Computed values

C13H8Cu2N2O5 [C2/c] by r²SCAN+rVV10 => field gradient Vzz (N) -6.44 ×10²¹ V/m², field gradient's asymmetry (N) 0.18, quadrupole coupling size (N) 3.18 MHz, highest NQR line (N) 2.53 MHz, field gradient Vzz (Cu) 6.71 ×10²¹ V/m², field gradient's asymmetry (Cu) 0.25